First-principles data

formula	space group	system	functional	remark	surface energy [J/m2]	experiment
InAl$_{2}$SbAs$_{2}$	Imm2	(100) face, 6.3 Å thick	GGA-PBEsol	-	0.67	-
MnSi$_{2}$	I4/mcm	(101) face, 3.6 Å thick	PW91	doubtful: it includes the strain energy of another functional's geometry	1.56	-
chalcopyrite CuInSe$_{2}$	-	(110) face, 8.3 Å thick	GGA-PBEsol	doubtful: it includes the strain energy of another functional's geometry	0.41	-
rocksalt PbTe	-	(001) face, 12.9 Å thick	GGA-PBEsol	-	0.22	-
Ti$_{2}$PtNiSi$_{2}$	Pmn2$_{1}$	(100) face, 5.6 Å thick	r²SCAN+rVV10	doubtful: it includes the strain energy of another functional's geometry	2.79	-
B3 AlP	-	(110) face, 17.4 Å thick	PBEsol+D3	doubtful: it includes the strain energy of another functional's geometry	1.18	-
CoNiAl$_{2}$	Cmcm	(001) face, 6.1 Å thick	MACE-MPA-0 (machine-learned potential)	-	1.74	-
rocksalt HfC	Fm$\bar{3}$m	(001) face, 9.3 Å thick	RPBE	doubtful: it includes the strain energy of another functional's geometry	1.65	HfC (phase not stated): mean surface energy 1.825 J/m² (1773 K, multiphase equilibrium)
ceria (CeO$_{2}$)	-	(111) face, 6.2 Å thick	MACE-MPA-0 (machine-learned potential)	-	0.56	CeO2 (Fm-3m): mean surface energy 1.16 J/m² (surface enthalpy, anhydrous surface, averaged over facets, calorimetry on nanoparticles)
SiC	Pmma	(100) face, 6.0 Å thick	Tersoff (force field)	-	1.02	SiC (phase not stated): mean surface energy 2.8 J/m² (ceramic)
NaSi$_{2}$N$_{3}$	Cmc2$_{1}$	(110) face, 9.5 Å thick	GGA-PBEsol	-	1.51	-
dhcp La	-	(0001) face, 15.2 Å thick	CHGNet 0.3.0 (machine-learned potential)	-	0.45	-
HfTaC$_{2}$	R$\bar{3}$m	(11$\bar{2}$0) face, 4.8 Å thick	MACE-MPA-0 (machine-learned potential)	-	3.11	-
Ti$_{2}$HgSn	Pmmm	(110) face, 4.8 Å thick	r²SCAN	doubtful: it includes the strain energy of another functional's geometry	1.10	-
PdSe2	Pa-3	(100) surface, 6.2 Å film	r²SCAN	doubtful: it includes the strain energy of another functional's geometry	0.26	-
D0a Cu$_{3}$Al	-	(100) face, 4.2 Å thick	GGA-PBE	-	1.25	-